Computed values

Compound	System	Functional	ΔE_mix vs. isostructural 2D AsSbCl3I3 and 2D AsSbBr3I3 [meV/atom]
AsBrCl2I3Sb	free-standing 2D crystal	SevenNet-l3i5 (machine-learned potential)	0.514
As2Br5ClI6Sb2	free-standing 2D crystal	DFT-r2SCAN	0.520